rev-vdW-DF2 run on clean monoclinic ZrO2(001), ordered monolayer of the alcohol C10H5F17O (R-OH → RO* + H*, R = 1H,1H,2H,2H-perfluorodecyl, H* on a surface anion), 3.73 molecules per nm², 1 per cell (remark: this kind of calculation missed its lab check) finished: d_SAM (top uncoated-surface atom to top adsorbate atom, excl. H) = 13.4 Å
r2SCAN run on Ta (P4_2/mnm, tetragonal), hydrogen interstitial, under 1 bar of H2, if no compound forms (remark: beyond the dilute limit, so only a formal value) finished: common logarithm of the equilibrium H-to-host atom ratio in solid solution at 100 °C = 4.1, common logarithm of the equilibrium H-to-host atom ratio in solid solution at 400 °C = 0.5, common logarithm of the equilibrium H-to-host atom ratio in solid solution at 800 °C = -1.1
r2SCAN+rVV10 run on a free-standing (111) film of 6 cation layers cut from cubic (fluorite, Fm-3m) CeO2, 1×2 cell, bare, doped with 2 Gd for Ce and 1 O vacancy per 102 Å² cell, dopants in the middle layers (remark: not checked against measurements) finished: solution energy (taking up bixbyite Gd2O3 and giving off fluorite CeO2) = 0.300 eV per Gd, size of the change in the vacuum-level discontinuity caused by doping = 0.12 eV
PBEsol run on monolayer AgLaP2S6 in the CuInP2S6 structure, in a form that is antipolar, with alternate rows of cells reversed, on the polar form's lattice (remark: not checked against measurements) finished: total energy referenced to the polar configuration = 26.9 meV per 10-atom cell
r2SCAN+rVV10 on rescaled rev-vdW-DF2 geometries run on single P_Ti substitution 2.2 Å below the (100) surface of TiN (remark: the same calculation in rev-vdW-DF2 missed its lab check on pure metals) finished: reaction energy of P-for-Ti substitution by PH3 gas, with 3/2 H2(g) and solid Ti as by-products = 6.25 eV, segregation energy relative to the equivalent site 4.2 Å below the surface (negative if this site is favored) = -0.02 eV
r2SCAN run on O-site N near the a-HfO2/a-InGa3Zn2O8 interface, 1.5 Å into the amorphous InGa3Zn2O8 from interface 1, at a site bonded to 2 Ga + 1 Hf (remark: one site in one model; a metastable level in HSE06; the glass itself may hold the carrier; includes a wider rearrangement of the stack; not converged with the cell's size; an unsure charge correction; the same calculation in HSE06 missed its lab check) finished: (+2/+1) charge transition level above the a-InGa3Zn2O8 VBM = 1.35 eV
HSE06 ΔSCF on r2SCAN+rVV10 geometries run on Ge(100)(2×1) with 0.5 ML OH and 0.5 ML H paired on each dimer, with OH confined to one side of the row, O atom (in CHO; bonded to C, and to Ge of the surface) of reacted CO (turned into CHO2 (with OH from the slab, on Ge)), coverage 0.78 per nm² (remark: not checked against measurements; other products may be lower) finished: O 1s binding energy shift relative to O bonded to C in gas-phase CO = -5.49 eV
optB86b-vdW on r2SCAN geometries run on Ni2Si (Pnma, orthorhombic), Rh solute, rich limits set by the pure elements or spontaneous vacancies, ignoring other compounds (remark: not checked against measurements) finished: Ni-rich equilibrium activation enthalpy of interstitial diffusion, with its most stable site as the zero of energy = 4.39 eV, Si-rich equilibrium activation enthalpy of interstitial diffusion, with its most stable site as the zero of energy = 5.20 eV
r2SCAN molecular dynamics run on HfO2(-111) (monoclinic), bare then modified, O ⟶ 2 Cl at 3.1 nm⁻², recoil ejection of Hf from the surface, kick along the outward normal to the Hf atom, which has 5 Hf-O and 1 Hf-Cl bonds to the surface and lies 2.63 Å below the highest atom, 1.31 nm² cell at 0 K, one trajectory after a recoil of 22.56 eV, the departing fragment being the kicked atoms with any ligands that hung on them, less any that have broken away (remark: may be off, as the trajectory didn't conserve energy well) finished: peak retarding force on the leaving fragment = 7.01 eV/Å, height gained by the departing fragment at the maximum pull-back force = 2.52 Å
rev-vdW-DF2 run on Si3H8* splitting into SiH3SiH2* and SiH3* on the (111) facet of C54-TiSi2, Si-terminated, with 5.9 I per nm² preadsorbed, 1.36 nm² cell (remark: this method missed its lab check on clean surfaces' barriers; the layer has a lower arrangement that the search missed; the layer rearranges into a higher form than its reference, and a lower one may exist; it binds differently on the clean surface) finished: ΔE_a,app (covered − clean), with gas-phase reference states = 1.25 eV
binary-encounter-Bethe (BEB) theory on Hartree-Fock orbitals with an ωB97M-V threshold run on gaseous CuClBr, name: bromochlorocopper (remark: not checked against measurements) finished: k_iz (Maxwellian, T_e = 2 eV) = 2.1e-16 m³/s, k_iz (Maxwellian, T_e = 3 eV) = 2e-15 m³/s
rev-vdW-DF2 run on clean RuAl(110) surface, ordered monolayer of the carboxylic acid C7H5F9O2 (R-COOH → RCOO* + ½ H2, R = 1H,1H,2H,2H-perfluorohexyl), 2.66 molecules per nm², 1 per cell (remark: not checked against measurements; r2SCAN+rVV10's magnetism here may be an artefact) finished: energy of reaction per attached molecule starting from the unfunctionalised substrate and the gas (negative if downhill) = -1.59 eV, grafting energy per unit area from the vapour onto the ungrafted surface (negative = favourable) = -4.2 eV/nm², bare-surface work function Φ_0 = 4.95 eV
PBEsol run on PtAl2 (Fm-3m), fluorite-type structure, in shear on (111) along [11-2], other stresses relaxed (remark: the same calculation in r2SCAN missed its lab check; in r2SCAN an instability sets in before the peak) finished: ideal shear strength τ_max (first peak of true stress vs. strain) = 10.1 GPa
PBE0-D3(BJ)/SMD//B3LYP-D4 run on the aqueous cleavage of the Si-O bond of SiF3-OGa(OH)2(H2O) (a cluster model of a silicate of Ga) by HF2⁻, 3 further explicit waters, etchant at 1 mol/L, associative path (remark: this method missed its lab check; includes the metal's uptake of water; the metal may hold too few waters; forms with a further bridge, which can be much lower, were left out) finished: G(reactant complex) − G(separated reactants) at 25 °C = -15.6 kJ mol⁻¹, G_rel of the Si–F bond-forming, H-transfer transition state TS1 (25 °C, zero at separated reactants) = 2.5 kJ mol⁻¹, ΔG(INT1, adduct) at 25 °C relative to separated reactants = -31.9 kJ mol⁻¹, relative free energy at 25 °C of the adduct formed as the second intermediate, with the sum of the isolated reactants set to zero = -27.7 kJ mol⁻¹, free energy of the third transition state (Si–F bond forming, hydrogen transfer) with respect to the isolated reactants at 25 °C = -7.3 kJ mol⁻¹, relative free energy ΔG of the adduct INT3 at 25 °C with the separated reactants as reference = -53.8 kJ mol⁻¹
RPBE on r2SCAN geometries run on CoSi2 (Fm-3m), Sc on Si's site, rich limits set by the pure elements or spontaneous vacancies, ignoring other compounds (remark: not checked against measurements) finished: Sc impurity formation energy in the Co-rich limit, referenced to bulk Sc = -0.13 eV, Sc impurity formation energy in the Si-rich limit, referenced to bulk Sc = 0.49 eV
LDA run on 16-formula-unit rock-salt MgO supercell with 2 Ti_Mg and 4 Li_Mg, lowest arrangement found, stress-free, space group C2/m, pseudocubic axes a ≤ b ≤ c, single domain at 0 K and fixed strain (remark: the same calculation in r2SCAN+rVV10 missed its lab check; r2SCAN+rVV10 misses the rise in permittivity seen in real (Be,Mg)O films) finished: smallest principal value of the zero-frequency dielectric tensor = 13.6, intermediate principal static relative permittivity = 13.7, largest principal static dielectric constant = 16.2